DFT results

Formula & Functional & Remark & E$_f$(Zn_Nb) with respect to solid Zn and Nb [eV] & Energy change on moving the impurity to this site from an equivalent site 4.6 Å below the surface [eV] \\
\hline
Zn-doped Nb(110) (one substitutional dopant, site 2.2 Å below the surface) & RPBE on rescaled rev-vdW-DF2 geometries & the same calculation in rev-vdW-DF2 missed its lab check on pure metals & 0.40 & 0.35 \\